Crystal & Case & Theory & Remark & Result \\
\hline
MgZnO2 (Pmc21) with W on 6.25% of the Zn sites (1.3×10²¹ cm⁻³) & ordered alloy, periodic array of neutral dopants, at the undoped r2SCAN lattice, site symmetry 1, no spin-orbit coupling & HSE06 on r2SCAN geometries & not checked against measurements; another form is close in energy, and other methods may prefer it; the conduction band edge is ill-defined & shift on doping of the lowest level into which the conduction band edge splits (minority spin) -1.336 eV; spectral weight of the lowest level into which the conduction band edge splits (minority spin) 34 %; shift on doping of the second-lowest level into which the conduction band edge splits (minority spin) 0.499 eV; spectral weight of the second-lowest level into which the conduction band edge splits (minority spin) 60 % \\
Ge (Fd-3m) substitutionally doped with 1.4×10²¹ cm⁻³ V (3.12 at.%) & periodic neutral impurities, r2SCAN lattice of the undoped host, spin-orbit coupling neglected, conduction band minimum taken at the L point & r2SCAN & not checked against measurements & shift on doping of the lowest level into which the conduction band edge splits (majority spin) 0.076 eV; spectral weight of the lowest level into which the conduction band edge splits (majority spin) 63 %; shift on doping of the second-lowest level into which the conduction band edge splits (majority spin) 0.566 eV; spectral weight of the second-lowest level into which the conduction band edge splits (majority spin) 12 % \\
α-Ga$_2$O$_3$ (R-3c) containing 2.6×10²¹ cm⁻³ substitutional Sb on Ga sites (6.25% site fraction) & regularly spaced neutral dopants, constrained to the pristine r2SCAN cell, no SO coupling & TASK on r2SCAN geometries & not checked against measurements; the conduction band edge is ill-defined & shift on doping of the lowest level into which the conduction band edge splits -2.020 eV; spectral weight of the lowest level into which the conduction band edge splits 36 %; shift on doping of the second-lowest level into which the conduction band edge splits 0.616 eV; spectral weight of the second-lowest level into which the conduction band edge splits 63 % \\
γ-InSe:Ge (R3m) with 3.12% of In replaced by Ge (5.3 × 10^20 cm^-3) & bulk vdW solid, neutral dopant array, site coordinated by 3 Se plus 1 In in the upper half of the layer (z), undoped-host lattice parameters from r2SCAN+rVV10, site point group 3m, SOC off & r2SCAN on r2SCAN+rVV10 geometries & not checked against measurements; another form is close in energy, and other methods may prefer it; its carriers are neither clearly free nor bound; the conduction band edge is ill-defined & shift on doping of the lowest level into which the conduction band edge splits (majority spin) -0.277 eV; spectral weight of the lowest level into which the conduction band edge splits (majority spin) 67 %; shift on doping of the second-lowest level into which the conduction band edge splits (majority spin) 0.377 eV; spectral weight of the second-lowest level into which the conduction band edge splits (majority spin) 31 % \\
C-doped GaP (F-43m, 7.7×10²⁰ cm⁻³, 3.12% of Ga sites substituted) & regularly spaced neutral dopants, constrained to the pristine r2SCAN cell, no SO coupling & TASK on r2SCAN geometries & not checked against measurements; the conduction band edge is ill-defined & shift on doping of the lowest level into which the conduction band edge splits (majority spin) -0.144 eV; spectral weight of the lowest level into which the conduction band edge splits (majority spin) 38 %; shift on doping of the second-lowest level into which the conduction band edge splits (majority spin) 0.034 eV; spectral weight of the second-lowest level into which the conduction band edge splits (majority spin) 42 %; shift on doping of the third-lowest level into which the conduction band edge splits (majority spin) 0.509 eV; spectral weight of the third-lowest level into which the conduction band edge splits (majority spin) 8 % \\
O-doped SiGe (F-43m, 7.3×10²⁰ cm⁻³, 3.12% of Ge sites substituted) & ordered alloy, periodic array of neutral dopants, at the undoped r2SCAN lattice, site symmetry mm2, no spin-orbit coupling & LAK on r2SCAN geometries & not checked against measurements & shift on doping of the lowest level into which the conduction band edge splits -0.041 eV; spectral weight of the lowest level into which the conduction band edge splits 69 %; shift on doping of the second-lowest level into which the conduction band edge splits 0.092 eV; spectral weight of the second-lowest level into which the conduction band edge splits 20 % \\
MgZnO2 (Pmc21) with Ge on 3.12% of the Mg sites (6.6×10²⁰ cm⁻³) & ordered alloy, periodic array of neutral dopants, at the undoped r2SCAN lattice, no spin-orbit coupling & r2SCAN & not checked against measurements & shift on doping of the lowest level into which the conduction band edge splits -1.319 eV; spectral weight of the lowest level into which the conduction band edge splits 16 %; shift on doping of the second-lowest level into which the conduction band edge splits 0.215 eV; spectral weight of the second-lowest level into which the conduction band edge splits 82 % \\
tin-doped R3m InGaZnO$_4$ with a dopant concentration of 3.1×10²¹ cm⁻³ (25% of the zinc sites) & layered Ga/Zn ordering, periodically repeated neutral impurities of C$_s$ symmetry, r2SCAN lattice of the pure host crystal, spin-orbit coupling not included & LAK on r2SCAN geometries & not checked against measurements; the host is distorted throughout the cell; another form is close in energy, and other methods may prefer it; the conduction band edge is ill-defined & shift on doping of the lowest level into which the conduction band edge splits -0.874 eV; spectral weight of the lowest level into which the conduction band edge splits 71 %; shift on doping of the second-lowest level into which the conduction band edge splits 1.522 eV; spectral weight of the second-lowest level into which the conduction band edge splits 26 % \\
MgZnO$_2$:Hf (space group Pmc2₁) with Hf substituting 12.5% of Zn, [Hf_Zn] = 2.6×10²¹ cm⁻³ & ordered alloy, neutral dopants in a periodic supercell, undoped r2SCAN lattice parameters, without SOC & TASK on r2SCAN geometries & not checked against measurements; the host is distorted throughout the cell; the conduction band edge is ill-defined & shift on doping of the lowest level into which the conduction band edge splits -1.548 eV; spectral weight of the lowest level into which the conduction band edge splits 41 %; shift on doping of the second-lowest level into which the conduction band edge splits 1.229 eV; spectral weight of the second-lowest level into which the conduction band edge splits 48 % \\
Se-doped Ge (Fd-3m, 6.8×10²⁰ cm⁻³, 1.56 at.% substitutional Se) & periodic neutral impurities, r2SCAN lattice of the undoped host, spin-orbit coupling neglected, conduction band minimum taken at the L point & LAK on r2SCAN geometries & not checked against measurements; its carriers are neither clearly free nor bound & shift on doping of the lowest level into which the conduction band edge splits -0.699 eV; spectral weight of the lowest level into which the conduction band edge splits 13 %; shift on doping of the second-lowest level into which the conduction band edge splits -0.029 eV; spectral weight of the second-lowest level into which the conduction band edge splits 79 % \\
2H-phase MoTe$_2$ (P63/mmc) with 1% Br-for-Te substitution (dopant concentration 2.6×10²⁰ cm⁻³) & layered bulk, q = 0 dopants in a periodic supercell, cell fixed at the host r2SCAN+rVV10 lattice, dopant site m, spin-orbit coupling not included & LAK on r2SCAN+rVV10 geometries & not checked against measurements; another form is close in energy, and other methods may prefer it & shift on doping of the lowest level into which the conduction band edge splits (majority spin) -0.011 eV; spectral weight of the lowest level into which the conduction band edge splits (majority spin) 82 %; shift on doping of the second-lowest level into which the conduction band edge splits (majority spin) 0.069 eV; spectral weight of the second-lowest level into which the conduction band edge splits (majority spin) 12 % \\
O-doped AlN (P63mc, 1.39% of N sites substituted, 6.7×10²⁰ cm⁻³) & regularly spaced neutral dopants, constrained to the pristine r2SCAN cell, no SO coupling & LAK on r2SCAN geometries & not checked against measurements & shift on doping of the lowest level into which the conduction band edge splits -0.196 eV; spectral weight of the lowest level into which the conduction band edge splits 87 %; shift on doping of the second-lowest level into which the conduction band edge splits 0.482 eV; spectral weight of the second-lowest level into which the conduction band edge splits 9 % \\
Ti-doped Si (Fd-3m, 7.7×10²⁰ cm⁻³, 1.56 at.% substitutional Ti) & regularly spaced neutral dopants, constrained to the pristine r2SCAN cell, no SO coupling & LAK on r2SCAN geometries & not checked against measurements & shift on doping of the lowest level into which the conduction band edge splits -0.157 eV; spectral weight of the lowest level into which the conduction band edge splits 53 %; shift on doping of the second-lowest level into which the conduction band edge splits 0.139 eV; spectral weight of the second-lowest level into which the conduction band edge splits 20 %; shift on doping of the third-lowest level into which the conduction band edge splits 0.312 eV; spectral weight of the third-lowest level into which the conduction band edge splits 13 % \\
diamond:Bi (Fd-3m host, 0.781% Bi occupancy of the C sites, 1.4×10²¹ dopants per cm³) & regularly spaced neutral dopants, constrained to the pristine r2SCAN cell, no SO coupling & r2SCAN & not checked against measurements; its carriers are neither clearly free nor bound & shift on doping of the lowest level into which the conduction band edge splits -0.126 eV; spectral weight of the lowest level into which the conduction band edge splits 47 %; shift on doping of the second-lowest level into which the conduction band edge splits -0.076 eV; spectral weight of the second-lowest level into which the conduction band edge splits 46 % \\
AlAs (F-43m) with C on 3.12% of the As sites (6.8×10²⁰ cm⁻³) & periodic array of neutral dopants, at the undoped r2SCAN lattice, no spin-orbit coupling & HSE06 on r2SCAN geometries & not checked against measurements & shift on doping of the lowest level into which the conduction band edge splits 0.000 eV; spectral weight of the lowest level into which the conduction band edge splits 66 %; shift on doping of the second-lowest level into which the conduction band edge splits 0.104 eV; spectral weight of the second-lowest level into which the conduction band edge splits 31 % \\
GaAlAs2 (P-4m2) with Te on 6.25% of the As sites (1.4×10²¹ cm⁻³) & ordered alloy, periodic array of neutral dopants, at the undoped r2SCAN lattice, no spin-orbit coupling & r2SCAN & not checked against measurements & shift on doping of the lowest level into which the conduction band edge splits -0.085 eV; spectral weight of the lowest level into which the conduction band edge splits 50 %; shift on doping of the second-lowest level into which the conduction band edge splits -0.045 eV; spectral weight of the second-lowest level into which the conduction band edge splits 49 % \\
InAs (F-43m) with Cl on 3.12% of the As sites (5.6×10²⁰ cm⁻³) & periodic array of neutral dopants, at the undoped r2SCAN+rVV10 lattice, site symmetry mm2, no spin-orbit coupling & TASK on r2SCAN geometries & not checked against measurements; the host is distorted throughout the cell & shift on doping of the lowest level into which the conduction band edge splits -1.163 eV; spectral weight of the lowest level into which the conduction band edge splits 14 %; shift on doping of the second-lowest level into which the conduction band edge splits 0.235 eV; spectral weight of the second-lowest level into which the conduction band edge splits 73 % \\
2H-WS2 (P63/mmc) with F on 2.08% of the S sites (7.7×10²⁰ cm⁻³) & bulk layered crystal, periodic array of neutral dopants, at the undoped r2SCAN+rVV10 lattice, site symmetry m, no spin-orbit coupling & TASK on r2SCAN+rVV10 geometries & not checked against measurements; another form is close in energy, and other methods may prefer it & shift on doping of the lowest level into which the conduction band edge splits (majority spin) -0.087 eV; spectral weight of the lowest level into which the conduction band edge splits (majority spin) 16 %; shift on doping of the second-lowest level into which the conduction band edge splits (majority spin) 0.009 eV; spectral weight of the second-lowest level into which the conduction band edge splits (majority spin) 64 %; shift on doping of the third-lowest level into which the conduction band edge splits (majority spin) 0.154 eV; spectral weight of the third-lowest level into which the conduction band edge splits (majority spin) 10 % \\
aluminum-doped 4H-SiC (P6_3mc) with [Al_C] = 3.8×10²⁰ cm⁻³ (0.781% of that sublattice) & periodic supercell, dopant charge state q = 0, k site next to 4 Si, undoped r2SCAN cell parameters, site point group 3m, SOC not included & LAK on r2SCAN geometries & not checked against measurements; another form is close in energy, and other methods may prefer it & shift on doping of the lowest level into which the conduction band edge splits (minority spin) 0.004 eV; spectral weight of the lowest level into which the conduction band edge splits (minority spin) 88 %; shift on doping of the second-lowest level into which the conduction band edge splits (minority spin) 0.096 eV; spectral weight of the second-lowest level into which the conduction band edge splits (minority spin) 7 % \\
cubic SiC (3C, F-43m) with 6.25% of the carbon atoms replaced by selenium (3.0×10²¹ cm⁻³) & regularly spaced neutral dopants, constrained to the pristine r2SCAN cell, no SO coupling & TASK on r2SCAN geometries & not checked against measurements & shift on doping of the lowest level into which the conduction band edge splits -1.450 eV; spectral weight of the lowest level into which the conduction band edge splits 32 %; shift on doping of the second-lowest level into which the conduction band edge splits 0.080 eV; spectral weight of the second-lowest level into which the conduction band edge splits 66 % \\
C-doped InSb (F-43m, 4.5×10²⁰ cm⁻³, 3.12% of In sites substituted) & neutral dopant repeated periodically, cell clamped at the dopant-free r2SCAN+rVV10 lattice, SO coupling ignored & r2SCAN & not checked against measurements; its carriers are neither clearly free nor bound; the conduction band edge is ill-defined & shift on doping of the lowest level into which the conduction band edge splits -0.591 eV; spectral weight of the lowest level into which the conduction band edge splits 51 %; shift on doping of the second-lowest level into which the conduction band edge splits 0.380 eV; spectral weight of the second-lowest level into which the conduction band edge splits 40 % \\
Pb-doped InAs (F-43m, 5.6×10²⁰ cm⁻³, 3.12% of In sites substituted) & neutral dopant repeated periodically, cell clamped at the dopant-free r2SCAN+rVV10 lattice, SO coupling ignored & LAK on r2SCAN geometries & not checked against measurements; its carriers are neither clearly free nor bound; the conduction band edge is ill-defined & shift on doping of the lowest level into which the conduction band edge splits (majority spin) -0.300 eV; spectral weight of the lowest level into which the conduction band edge splits (majority spin) 66 %; shift on doping of the second-lowest level into which the conduction band edge splits (majority spin) 0.346 eV; spectral weight of the second-lowest level into which the conduction band edge splits (majority spin) 31 % \\
InGaZnO4 (R3m) with Re on 11.1% of the Zn sites (1.4×10²¹ cm⁻³) & crystal with Ga and Zn in separate layers, periodic array of neutral dopants, at the undoped r2SCAN lattice, site symmetry 1, no spin-orbit coupling & r2SCAN & not checked against measurements; another form is close in energy, and other methods may prefer it; the conduction band edge is ill-defined & shift on doping of the lowest level into which the conduction band edge splits (majority spin) -0.286 eV; spectral weight of the lowest level into which the conduction band edge splits (majority spin) 69 %; shift on doping of the second-lowest level into which the conduction band edge splits (majority spin) 0.456 eV; spectral weight of the second-lowest level into which the conduction band edge splits (majority spin) 29 % \\
GaAlAs2 (P-4m2) with Si on 6.25% of the Ga sites (6.8×10²⁰ cm⁻³) & ordered alloy, periodic array of neutral dopants, at the undoped r2SCAN lattice, no spin-orbit coupling & LAK on r2SCAN geometries & not checked against measurements & shift on doping of the lowest level into which the conduction band edge splits -0.228 eV; spectral weight of the lowest level into which the conduction band edge splits 38 %; shift on doping of the second-lowest level into which the conduction band edge splits -0.073 eV; spectral weight of the second-lowest level into which the conduction band edge splits 47 %; shift on doping of the third-lowest level into which the conduction band edge splits 0.083 eV; spectral weight of the third-lowest level into which the conduction band edge splits 9 % \\